First-principles data

PBEsol on r2SCAN+rVV10 geometries run on perovskite BaTiO3 with 2 Ta for Ti and 1 Ba vacancy in 8 formula units, lowest arrangement found, stress-free, space group Cm, pseudocubic axes a ≤ b ≤ c (remark: this method missed its lab check) finished: electronic contribution to the permittivity along a = 5.87, relative permittivity at optical frequencies for E ∥ b = 5.87, cc component of the high-frequency dielectric tensor ε∞ = 5.69
PBEsol on r2SCAN+rVV10 geometries run on anatase TiO2 co-doped with 2 Sc substituting for Ti and 2 interstitial Li per 8 formula units, lowest-energy arrangement identified, zero stress, space group P-1, ideal anatase cell setting with a ≤ b (remark: this method missed its lab check; functionals give different space groups) finished: electronic contribution to the permittivity along a = 5.84, relative permittivity at optical frequencies for E ∥ b = 5.72, cc component of the high-frequency dielectric tensor ε∞ = 5.37
LDA run on rutile TiO2/SnO2 (001) superlattice, 1 and 1 cation planes in turn, stress-free, space group Cmm2, the ideal rutile cell's axes a ≤ b (remark: the same calculation in PBEsol on the r2SCAN+rVV10 structure missed its lab check) finished: electronic contribution to the permittivity along a = 5.32, relative permittivity at optical frequencies for E ∥ b = 5.32, cc component of the high-frequency dielectric tensor ε∞ = 6.32
LDA run on SnO2 in its rutile form, stress-free, space group P42/mnm, the ideal rutile cell's axes a ≤ b (remark: the same calculation in PBEsol on the r2SCAN+rVV10 structure missed its lab check) finished: electronic contribution to the permittivity along a = 4.39, relative permittivity at optical frequencies for E ∥ b = 4.39, cc component of the high-frequency dielectric tensor ε∞ = 4.74
PBEsol run on perovskite BaTiO3:Hf (2 Hf_Ti per 8 f.u.), one quasirandom supercell, relaxed to zero stress, Cm, pseudocubic axes chosen so that a ≤ b ≤ c (remark: the same calculation in PBEsol on the r2SCAN+rVV10 structure missed its lab check) finished: electronic contribution to the permittivity along a = 5.59, relative permittivity at optical frequencies for E ∥ b = 5.59, cc component of the high-frequency dielectric tensor ε∞ = 5.29
PBEsol on r2SCAN+rVV10 geometries run on perovskite SrZrO3 with 4 Ba for Sr in 8 formula units, one quasi-random cell, stress-free, space group Pmm2, pseudocubic axes a ≤ b ≤ c (remark: this method missed its lab check) finished: electronic contribution to the permittivity along a = 4.79, relative permittivity at optical frequencies for E ∥ b = 4.79, cc component of the high-frequency dielectric tensor ε∞ = 4.86
LDA run on rock-salt MgO with 2 Ca for Mg in 16 formula units, one quasi-random cell, stress-free, space group Fmmm, pseudocubic axes a ≤ b ≤ c (remark: the same calculation in PBEsol on the r2SCAN+rVV10 structure missed its lab check) finished: electronic contribution to the permittivity along a = 3.27, relative permittivity at optical frequencies for E ∥ b = 3.27, cc component of the high-frequency dielectric tensor ε∞ = 3.27
PBEsol on r2SCAN+rVV10 geometries run on rutile TiO2 with 1 Sn for Ti in 8 formula units, (110) film clamped to the lattice of SnO2, space group Cm, the ideal rutile cell's axes a ≤ b (remark: this method missed its lab check) finished: electronic contribution to the permittivity along a = 6.35, relative permittivity at optical frequencies for E ∥ b = 6.35, cc component of the high-frequency dielectric tensor ε∞ = 7.09
LDA run on rutile TiO2 with 1 Ti replaced by Al and 1 interstitial hydrogen in a supercell of 8 formula units, lowest-energy configuration sampled, (001) thin film at +2% biaxial epitaxial strain, space group P1, axes referred to ideal rutile with a ≤ b (remark: the same calculation in PBEsol on the r2SCAN+rVV10 structure missed its lab check) finished: electronic contribution to the permittivity along a = 6.27, relative permittivity at optical frequencies for E ∥ b = 6.38, cc component of the high-frequency dielectric tensor ε∞ = 7.53
LDA run on rutile TiO2 with 4 Al for Ti and 2 O vacancies in 8 formula units, lowest arrangement found, stress-free, space group P1, the ideal rutile cell's axes a ≤ b (remark: the same calculation in PBEsol on the r2SCAN+rVV10 structure missed its lab check; the rutile cell is probably only metastable) finished: electronic contribution to the permittivity along a = 4.76, relative permittivity at optical frequencies for E ∥ b = 4.76, cc component of the high-frequency dielectric tensor ε∞ = 5.17
LDA run on anatase cell of 8 TiO2 units with 2 of its titanium atoms replaced by zirconium, one special quasirandom structure, stress-free, space group P-1, axes of the ideal anatase cell ordered a ≤ b (remark: the same calculation in PBEsol on the r2SCAN+rVV10 structure missed its lab check) finished: electronic contribution to the permittivity along a = 6.29, relative permittivity at optical frequencies for E ∥ b = 6.18, cc component of the high-frequency dielectric tensor ε∞ = 5.65
PBEsol on r2SCAN+rVV10 geometries run on anatase TiO2 supercell of 8 formula units with 1 La and 1 Sb substituting for Ti, most stable arrangement identified, P1 cell fully relaxed at 0 GPa, ideal anatase axis convention with a ≤ b (remark: this method missed its lab check) finished: electronic contribution to the permittivity along a = 5.67, relative permittivity at optical frequencies for E ∥ b = 5.57, cc component of the high-frequency dielectric tensor ε∞ = 5.25
PBEsol on r2SCAN+rVV10 geometries run on Be-doped rock-salt MgO (2 Be replacing Mg in 16 formula units), -1% equibiaxial strain in the (111) film plane, single quasirandom cell in space group P1, a ≤ b ≤ c in the pseudocubic frame (remark: this method missed its lab check) finished: electronic contribution to the permittivity along a = 3.17, relative permittivity at optical frequencies for E ∥ b = 3.17, cc component of the high-frequency dielectric tensor ε∞ = 3.19
LDA run on rutile TiO2 with 1 Sc for Ti and 1 interstitial H in 16 formula units, lowest arrangement found, stress-free, space group P1, the ideal rutile cell's axes a ≤ b (remark: the same calculation in PBEsol on the r2SCAN+rVV10 structure missed its lab check; the rutile cell can't hold a distortion that may lower it) finished: electronic contribution to the permittivity along a = 6.99, relative permittivity at optical frequencies for E ∥ b = 7.07, cc component of the high-frequency dielectric tensor ε∞ = 8.28
PBEsol on r2SCAN+rVV10 geometries run on perovskite-type SrSnO3, orthorhombic Pnma, fully relaxed, pseudocubic setting with a ≤ b ≤ c (remark: this method missed its lab check) finished: electronic contribution to the permittivity along a = 4.43, relative permittivity at optical frequencies for E ∥ b = 4.45, cc component of the high-frequency dielectric tensor ε∞ = 4.45
LDA run on TiO2 in its rutile form, (101) film strained 25% of the way to the lattice of SnO2, space group P21/c, the ideal rutile cell's axes (remark: the same calculation in PBEsol on the r2SCAN+rVV10 structure missed its lab check; its symmetry isn't settled) finished: electronic contribution to the permittivity along a = 7.36, relative permittivity at optical frequencies for E ∥ b = 7.37, cc component of the high-frequency dielectric tensor ε∞ = 8.96
LDA run on 16-formula-unit anatase TiO2 cell containing 1 Sr_Ti and 2 F_O, lowest-energy arrangement identified, zero stress, space group P-4m2, ideal anatase cell setting with a ≤ b (remark: the same calculation in PBEsol on the r2SCAN+rVV10 structure missed its lab check) finished: electronic contribution to the permittivity along a = 6.20, relative permittivity at optical frequencies for E ∥ b = 6.20, cc component of the high-frequency dielectric tensor ε∞ = 5.85
r2SCAN+rVV10 run on TiO2 in its rutile form, C2/m phase, (111) film at 25% of the coherency strain on RhO2, ideal rutile frame with a ≤ b (remark: not checked against measurements; its symmetry isn't settled; from finite fields, so perhaps 2-3% low) finished: electronic contribution to the permittivity along a = 6.36, relative permittivity at optical frequencies for E ∥ b = 6.36, cc component of the high-frequency dielectric tensor ε∞ = 7.61
LDA run on perovskite SrTiO3:Hf (1 Hf_Ti per 4 f.u.), (111) film clamped to the lattice of SrRuO3, space group P1, pseudocubic axes a ≤ b ≤ c (remark: the same calculation in PBEsol on the r2SCAN+rVV10 structure missed its lab check; for one orientation of the dopants) finished: electronic contribution to the permittivity along a = 5.72, relative permittivity at optical frequencies for E ∥ b = 5.73, cc component of the high-frequency dielectric tensor ε∞ = 5.64
LDA run on B1-SrO/B1-BaO (001) superlattice, period of 2 + 2 cation planes, relaxed to zero stress, P4/nmm symmetry, axes apc ≤ bpc (remark: the same calculation in PBEsol on the r2SCAN+rVV10 structure missed its lab check) finished: electronic contribution to the permittivity along a = 4.17, relative permittivity at optical frequencies for E ∥ b = 4.17, cc component of the high-frequency dielectric tensor ε∞ = 4.10
LDA run on perovskite CaTiO3:Zr (1 Zr_Ti per 8 f.u.), stress-free, space group P1, pseudocubic axes a ≤ b ≤ c (remark: the same calculation in PBEsol on the r2SCAN+rVV10 structure missed its lab check) finished: electronic contribution to the permittivity along a = 6.00, relative permittivity at optical frequencies for E ∥ b = 6.04, cc component of the high-frequency dielectric tensor ε∞ = 6.00
PBEsol run on perovskite SrTiO3 with 1 Ga for Ti and 1 interstitial H in 4 formula units, lowest arrangement found, stress-free, space group Pm, pseudocubic axes a ≤ b ≤ c (remark: the same calculation in PBEsol on the r2SCAN+rVV10 structure missed its lab check) finished: electronic contribution to the permittivity along a = 5.47, relative permittivity at optical frequencies for E ∥ b = 5.50, cc component of the high-frequency dielectric tensor ε∞ = 5.17
PBEsol on r2SCAN+rVV10 geometries run on Ruddlesden-Popper Sr5Ti4O13, (001) film at 0% biaxial strain, space group Ccce, the ideal Ruddlesden-Popper cell's axes a ≤ b (remark: this method missed its lab check) finished: electronic contribution to the permittivity along a = 5.88, relative permittivity at optical frequencies for E ∥ b = 5.88, cc component of the high-frequency dielectric tensor ε∞ = 5.67
PBEsol on r2SCAN+rVV10 geometries run on perovskite SrTiO3:Ba (1 Ba_Sr per 4 f.u.), (111) film at -2% biaxial strain, space group Pm, pseudocubic axes a ≤ b ≤ c (remark: this method missed its lab check; for one orientation of the dopants) finished: electronic contribution to the permittivity along a = 6.34, relative permittivity at optical frequencies for E ∥ b = 6.35, cc component of the high-frequency dielectric tensor ε∞ = 6.35
PBEsol on r2SCAN+rVV10 geometries run on rutile TiO2 with 1 Ti replaced by B and 1 interstitial hydrogen in a supercell of 8 formula units, lowest-energy arrangement identified, zero stress, space group P1, ideal rutile cell setting with a ≤ b (remark: this method missed its lab check) finished: electronic contribution to the permittivity along a = 6.30, relative permittivity at optical frequencies for E ∥ b = 6.23, cc component of the high-frequency dielectric tensor ε∞ = 7.41
LDA run on rutile TiO2 with 1 Be for Ti and 1 O vacancy in 16 formula units, lowest arrangement found, stress-free, space group P1, the ideal rutile cell's axes a ≤ b (remark: the same calculation in PBEsol on the r2SCAN+rVV10 structure missed its lab check; the rutile cell is partly reconstructed; the rutile cell can't hold a distortion that may lower it) finished: electronic contribution to the permittivity along a = 6.52, relative permittivity at optical frequencies for E ∥ b = 6.58, cc component of the high-frequency dielectric tensor ε∞ = 7.74
LDA run on rutile-phase TiO2 containing 2 Zn and 4 Ta in place of Ti atoms per 12 formula units, lowest arrangement found, stress-free, space group Cmm2, the ideal rutile cell's axes a ≤ b (remark: the same calculation in PBEsol on the r2SCAN+rVV10 structure missed its lab check) finished: electronic contribution to the permittivity along a = 6.40, relative permittivity at optical frequencies for E ∥ b = 6.40, cc component of the high-frequency dielectric tensor ε∞ = 6.70
PBEsol on r2SCAN+rVV10 geometries run on perovskite-type SrHfO3, (110)-oriented film under -2% biaxial strain, Pnma phase, pseudocubic axes with a ≤ b (remark: this method missed its lab check) finished: electronic contribution to the permittivity along a = 4.45, relative permittivity at optical frequencies for E ∥ b = 4.45, cc component of the high-frequency dielectric tensor ε∞ = 4.42
PBEsol run on Sr4Ti3O10 in the Ruddlesden-Popper structure with 1 substitutional Hf on the Ti sublattice per 2-formula-unit cell, C2/m symmetry, relaxed to zero stress, a ≤ b along the ideal RP parent axes (remark: the same calculation in PBEsol on the r2SCAN+rVV10 structure missed its lab check) finished: electronic contribution to the permittivity along a = 5.44, relative permittivity at optical frequencies for E ∥ b = 5.44, cc component of the high-frequency dielectric tensor ε∞ = 5.29
PBEsol on r2SCAN+rVV10 geometries run on a (100) superlattice of rutile TiO2 and ZrO2, 2 and 2 cation planes in turn, stress-free, space group Pc, the ideal rutile cell's axes (remark: this method missed its lab check) finished: electronic contribution to the permittivity along a = 5.84, relative permittivity at optical frequencies for E ∥ b = 5.93, cc component of the high-frequency dielectric tensor ε∞ = 6.25
PBEsol on r2SCAN+rVV10 geometries run on Al-substituted rutile TiO2 (16-f.u. supercell, 2 Al_Ti, 1 oxygen vacancy), min-energy config. found, (110) film, 50% of full strain to RuO2 lattice, SG Cm, ideal rutile axes, a ≤ b (remark: this method missed its lab check; the rutile cell can't hold a distortion that may lower it; for one orientation of the dopants) finished: electronic contribution to the permittivity along a = 6.32, relative permittivity at optical frequencies for E ∥ b = 6.32, cc component of the high-frequency dielectric tensor ε∞ = 7.45
PBEsol on r2SCAN+rVV10 geometries run on rutile TiO2, (101) film clamped to the lattice of WO2, space group P1, the ideal rutile cell's axes (remark: this method missed its lab check) finished: electronic contribution to the permittivity along a = 6.09, relative permittivity at optical frequencies for E ∥ b = 6.38, cc component of the high-frequency dielectric tensor ε∞ = 8.24